Computed values

DFT-PBEsol run on CrPdP, slab model of the (10-10) surface, about 11 Å thick, with Mo for the outermost Cr finished: computed band gap = 0.0 eV
DFT-r2SCAN run on NbRhCoGa (F-43m) finished: lattice parameter a = 6.100 Å
DFT-r2SCAN run on LaO (lanthanum monoxide) (I-43m), (110) surface plane, 10.5 Å film finished: electronic DOS in a window of about ±0.2 eV centered on the Fermi energy = 0.663 states/eV per atom
optB88-vdW run on Mg4PtSi2 (R-3m), (11-20) surface plane, 6.6 Å film finished: computed band gap = 0.0 eV
DFT-HSE06 run on ScNi2Ga (Fm-3m), (110) surface plane, 8.4 Å film finished: computed band gap = 0.0 eV
DFT-PBEsol run on Pd5AuAl6 (P2/m), (001) surface, 19.5 Å film finished: E_vac − EF = 4.8 eV
PET-OMat-S (machine-learned potential) run on Cs2MgCdSbAs (I212121) finished: Voigt–Reuss–Hill shear modulus = 11.13 GPa, VRH Young's modulus = 26.94 GPa, highest zone-center phonon frequency of the computed cell = 227.6 cm^-1, excess enthalpy over a mechanical mixture of P-4m2 Cs2MgCdAs2 and P-4m2 Cs2MgCdSb2 = 8.518 meV atom⁻¹, polycrystalline Poisson's ratio ν (Hill average) = 0.211, isotropic aggregate VP = 2.547 km/s
DFT-PBEsol run on Sc2Ir3RuAs4 (C222) finished: average volume per atom = 17 A^3/atom